amorphous In-Ga-Zn oxide (In:Ga:Zn = 3:1:1), O atom (bonded to 1 In, 1 Ga and 1 Zn; 2.82 Å from the defect) at interstitial H (charge +1; as a hydroxyl; nearest metals Zn at 2.4 Å, In at 2.6 Å, In at 2.7 Å, In at 2.8 Å and In at 3.4 Å)
functional: DFT-r2SCAN
remark: not checked against measurements; a learned potential made the glass; without the cell's charged background, about 0.2 eV higher per unit of positive charge; with the core hole its sign may differ
O 1s binding energy shift without final-state effects, relative to the O average in the defect-free film: -0.02 eV
initial-state oxygen 1s core-electron binding energy minus that of the same atom without the defect: -0.01 eV

amorphous indium-gallium oxide (1:2 In:Ga), O atom (neighbours Ga at 1.83 Å (which has 4 O), In at 2.08 Å (5 O), In at 2.20 Å (6 O)), defect-free, quenched sample 3
functional: DFT-r2SCAN
remark: not checked against measurements; a learned potential made the glass
O 1s binding energy shift without final-state effects, relative to the O average in the defect-free film: -0.54 eV

amorphous gallium-zinc oxide (1:2 Ga:Zn), O atom (bonded to 1 Ga and 2 Zn; 3.66 Å from the defect) at an O vacancy (charge 0; the missing O was bonded to 2 Ga and 1 Zn; nearest metals Zn at 1.5 Å, Ga at 1.9 Å, Ga at 2.4 Å, Zn at 3.2 Å and Zn at 3.4 Å)
functional: DFT-r2SCAN
remark: not checked against measurements; a learned potential made the glass; with the core hole its sign may differ
O 1s binding energy shift without final-state effects, relative to the O average in the defect-free film: 0.23 eV
initial-state oxygen 1s core-electron binding energy minus that of the same atom without the defect: 0.14 eV

amorphous In-Ga-Zn-O (In:Ga:Zn = 3:1:2), O atom (bonded to 4 In; 2.75 Å from the defect) at an O vacancy with one H 3.3 Å away (charge -1; as H on metal; the missing O was bonded to 3 In and 1 Zn; the metals nearest to the vacant site are In at 1.7 Å, In at 2.1 Å, In at 2.5 Å, In at 2.7 Å and Zn at 3.7 Å)
functional: DFT-r2SCAN
remark: not checked against measurements; a learned potential made the glass; it may ionize in a larger cell; metals trap two of the electrons, and in HSE06 such forms are almost never as stable as charge +1; without the cell's charged background, about 0.2 eV higher per unit of positive charge; with the core hole its sign may differ
O 1s binding energy shift without final-state effects, relative to the O average in the defect-free film: -0.26 eV
initial-state oxygen 1s core-electron binding energy minus that of the same atom without the defect: -0.01 eV

amorphous gallium-zinc oxide (2:1 Ga:Zn), O atom (bonded to 3 Ga; 2.68 Å from the defect) at an O vacancy with one H 2.6 Å away (charge -1; as H on metal; the missing O was bonded to 3 Ga; the metals nearest to the vacant site are Ga at 1.4 Å, Ga at 1.6 Å, Ga at 2.2 Å, Ga at 3.4 Å and Zn at 3.4 Å)
functional: DFT-r2SCAN
remark: not checked against measurements; a learned potential made the glass; metals trap two of the electrons; without the cell's charged background, about 0.2 eV higher per unit of positive charge; with the core hole its sign may differ
O 1s binding energy shift without final-state effects, relative to the O average in the defect-free film: -0.20 eV
initial-state oxygen 1s core-electron binding energy minus that of the same atom without the defect: -0.18 eV

amorphous indium-gallium oxide (2:1 In:Ga), O atom (bonded to 3 In and 1 Ga; 2.77 Å from the defect) at interstitial H (charge -1; as H on metal; nearest metals In at 1.7 Å, In at 2.7 Å, In at 2.9 Å, In at 3.3 Å and In at 3.4 Å)
functional: DFT-r2SCAN
remark: not checked against measurements; a learned potential made the glass; usually not the lowest form at this charge; includes a lasting rearrangement of the glass; without the cell's charged background, about 0.2 eV higher per unit of positive charge; with the core hole its sign may differ
O 1s binding energy shift without final-state effects, relative to the O average in the defect-free film: 0.25 eV
initial-state oxygen 1s core-electron binding energy minus that of the same atom without the defect: -0.34 eV

amorphous In-Ga-Zn-O (In:Ga:Zn = 1:4:1), O atom (bonded to 2 Ga and 1 Zn; 3.10 Å from the defect) at an O vacancy (charge 0; the missing O was bonded to 1 In, 1 Ga and 1 Zn; nearest metals Ga at 1.5 Å, In at 1.6 Å, Zn at 2.2 Å, Ga at 3.3 Å and Ga at 3.6 Å)
functional: DFT-r2SCAN
remark: not checked against measurements; a learned potential made the glass; with the core hole its sign may differ
O 1s binding energy shift without final-state effects, relative to the O average in the defect-free film: -0.04 eV
initial-state oxygen 1s core-electron binding energy minus that of the same atom without the defect: 0.26 eV

amorphous In-Zn oxide (In:Zn = 2:1), O atom (bonded to 4 In; 3.88 Å from the defect) at an O vacancy holding two H (charge 0; as two H on metals; the missing O was bonded to 3 In and 1 Zn; nearest metals In at 2.0 Å, In at 2.1 Å, In at 2.4 Å, Zn at 2.7 Å and In at 3.3 Å)
functional: DFT-r2SCAN
remark: not checked against measurements; a learned potential made the glass; with the core hole its sign may differ
O 1s binding energy shift without final-state effects, relative to the O average in the defect-free film: 0.50 eV
initial-state oxygen 1s core-electron binding energy minus that of the same atom without the defect: -0.01 eV